Compound, System, Functional, Ground-state Bader charge of Rh [e], Bader charge of Rh with the core hole (hole charge included) [e]
bare Rh(111), "surface Rh atom (bonded to H and 9 Rh, and to C and B of the adsorbate; 0.1 Å above the adsorbate-free surface's top heavy atom; one of 3 alike) beside intact adsorbed BMe3, coverage 1.01 per nm²", r2SCAN on r2SCAN+rVV10 geometries, 0.03, -0.08